Simulation summary

formula, space group, system, method, remark, result
S₄TeZr, P2/m, -, PET-OMat-S+D3(BJ) (machine-learned potential), -, frequency of the lowest Γ-point optical mode (negative values denote imaginary frequencies) 49.25 cm⁻¹
HgS₃TeZn₃, R3m, +0.8% uniaxial deformation along [1-100], r2SCANh+SOC, "doubtful: the k-points may have missed a band edge, or a crossing of bands", calculated E_g^dir 0.252 eV
wurtzite AlSb, P63mc, -, DFT-HSE06, doubtful: it includes the strain energy of another functional's geometry, energy difference ΔE with respect to the zincblende phase 7.46 meV per atom
IrNiW₂, Pmm2, -, SOGGA11, -, incompressibility 282 GPa